crystal, system, method, remark, result
amorphous phase of AlN, "reaction Al-N + HCl → Al-Cl + H-N of one molecule with one Al-N bond, at one 1.89 Å bond picked as typical, with the attacked Al bonded to 4 N, and the leaving N to 4 Al at angles of 100°, 121° and 122° to the bond", rev-vdW-DF2 on r2SCAN+rVV10 geometries, the same calculation in r2SCAN+rVV10 missed its lab check on reaction energies; a learned potential made the glass; other bonds change too; the search is unsure in glasses with a metal; the molecule falls apart with no barrier; the attacked bond doesn't fully break, reaction energy relative to the gas-phase molecule and the pristine glass (negative = exothermic) 2.55 eV
the reaction SiF2I2* → SiFI2* + F* on Si-terminated C49-TiSi2(021) (axes a < c < b), -, optB88-vdW//rev-vdW-DF2, not checked against measurements, reaction energy for separately adsorbed reactants and products -0.60 eV
SiCl2(a) → SiCl(a) + Cl(a) on the Rh(111) facet, -, RPBE//rev-vdW-DF2, not checked against measurements, reaction energy for separately adsorbed reactants and products -0.44 eV
NH2-covered SiO2(101) in the α-cristobalite phase with an areal density of 4.9 NH2/nm², "reaction N-H* + MoCl5 → N-MoCl4* + HCl, 1.63 nm² cell", HSE06-D3(BJ)//r2SCAN+rVV10, "not checked against measurements; the slab has a lower form; the surface is metastable, as it has a lower form", "ΔE_rxn (separated reactants → separated products) -0.68 eV; reaction energy from the separated reactants to the separated products, with the surface annealed -1.52 eV"
elementary step Mo(CH2CHCHCH2)* + * → Mo* + CH2CHCHCH2* on Mo(110), -, RPBE//rev-vdW-DF2, this method puts whole depositions too far uphill, reaction energy for separately adsorbed reactants and products 0.00 eV
CH3C(CH)CHC(CH2)CH3(a) → CH3C(CH)CHC(CH)CH3(a) + H(a) on the Ru(10-15) facet, -, r2SCAN+rVV10//rev-vdW-DF2, not checked against measurements, reaction energy for separately adsorbed reactants and products -0.39 eV
fluorosilicate glass (SiOF) with 7 atomic percent fluorine (model composition Si36F8O68), "reaction Si-F + NH3 → Si-NH2 + HF of one molecule with one Si-F bond, mean over 3 typical bonds", r2SCAN on r2SCAN+rVV10 geometries, the same calculation in r2SCAN+rVV10 missed its lab check on reaction energies; the glass is a bond-switching model, overall reaction energy from the separated molecule and glass to the reacted glass and gaseous by-product (negative if exothermic) 0.87 eV
AlH(CH3)2Cl + RuCl3 → Al(CH3)2Cl + RuHCl3 reaction with all species adsorbed on Al-terminated RuAl(100), -, optB88-vdW//rev-vdW-DF2, this method puts whole depositions too far uphill; a bond is so stretched that an adsorbate may be little more than its pieces, reaction energy for separately adsorbed reactants and products -0.44 eV